Computed values

Q: What does harmonic transition-state theory on rev-vdW-DF2 give for the reaction Ir(Me-amd)(CO)2* → Ir(CH3NC(CH3)NCH2)(CO)2* + H* on Ir(111) precovered with 1.9 Me-amd per nm² (1.61 nm² cell, Me-amd: N,N'-dimethylacetamidinate) (remark: this method missed its lab check on clean surfaces' barriers; may be too fast, as any rise to the separated fragments isn't counted)?
A: The log10 k_fwd (s⁻¹) at 200 °C is 7.7, the log10 k_fwd (s⁻¹) at 300 °C is 8.5, the log10 k_fwd (s⁻¹) at 400 °C is 9.2 and the base-10 logarithm of the reaction probability per incident gas molecule at 300 °C, if not blocked by the layer is 0.0.

Task: estimate the harmonic transition-state theory on RPBE//rev-vdW-DF2 result for the reaction MoOCl4* → MoOCl3* + Cl* on Mo(321) precovered with 7.2 CO per nm² (1.11 nm² cell) (remark: the layer rearranges into a higher form than its reference, and a lower one may exist; it may split as it lands; may be too fast, as any rise to the separated fragments isn't counted).
Answer: log10 k_fwd (s⁻¹) at 200 °C 7.7, log10 k_fwd (s⁻¹) at 300 °C 8.6 and log10 k_fwd (s⁻¹) at 400 °C 9.3

Task: estimate the harmonic transition-state theory on optB88-vdW//rev-vdW-DF2 result for the reaction Rh(acac)(cod)* → Rh(cyclo[CH2CH2CHCHCH2CHCHCH])(acac)* + H* on Rh(111) precovered with 7.6 O per nm² (1.57 nm² cell, acac: acetylacetonate, cod: 1,5-cyclooctadiene) (remark: the same calculation in rev-vdW-DF2 missed its lab check on clean surfaces' barriers; the layer rearranges into a higher form than its reference, and a lower one may exist; the layer has a lower arrangement that the search missed; the search may have missed a lower arrangement of the layer; may be too fast, as any rise to the separated fragments isn't counted).
Answer: log10 k_fwd (s⁻¹) at 200 °C -4.3, log10 k_fwd (s⁻¹) at 300 °C -1.4 and log10 k_fwd (s⁻¹) at 400 °C 0.8

Q: What does harmonic transition-state theory on optB88-vdW//rev-vdW-DF2 give for N₂H₄* dissociation to NH₂NH* + H* on O/Ru(101̄5) with 8.9 O atoms/nm² (supercell area of 1.35 nm²) (remark: the same calculation in rev-vdW-DF2 missed its lab check on clean surfaces' barriers; the layer rearranges into a higher form than its reference, and a lower one may exist; the search may have missed a lower arrangement of the layer)?
A: The log10 k_fwd (s⁻¹) at 200 °C is 0.1, the log10 k_fwd (s⁻¹) at 300 °C is 2.5, the log10 k_fwd (s⁻¹) at 400 °C is 4.1 and the log10 of the backward rate constant in site⁻¹ s⁻¹ at 300 °C and unit coverages is 7.6.